a shorted MIM structure with nickel-terminated NiAl(001) plates and a (001)-oriented P4mm PbZr0.5Ti0.5O3 insulator (17 cation planes thick, ending in (Zr,Ti)O2, ordered alloy, CsCl-type NiAl strained to fit the film, abrupt single-domain model, planes counted from the interface that the polarization points away from) was studied in r2SCAN+rVV10 (remark: not checked against measurements), where its cation–anion polar displacement along the film normal in cation plane 13 equals 0.31 angstrom, its cation–anion polar displacement along the film normal in cation plane 14 equals 0.41 angstrom, its cation–anion polar displacement along the film normal in cation plane 15 equals 0.31 angstrom, its cation–anion polar displacement along the film normal in cation plane 16 equals 0.39 angstrom and its cation–anion polar displacement along the film normal in cation plane 17 equals 0.26 angstrom.